Calculated properties

r²SCAN with semicore states gives an O atom (bonded to 3 In and 1 Zn at 2.00 to 2.20 Å) in amorphous InGaZnO4 (cooled at 270 K/ps) (defect-free, quenched sample 3) (remark: such values missed their lab check; a learned potential made the glass) a ¹⁷O quadrupolar coupling constant C_Q of 3.32 MHz.